DFT results

compound & case & theory & shortest bond length between an C atom of the adsorbate and an Ti atom of the surface [Å] \\
\hline
RuCp2 adsorbed on bare TiN(100) & coverage 0.86 per nm², intact & r2SCAN+rVV10 & 3.03 \\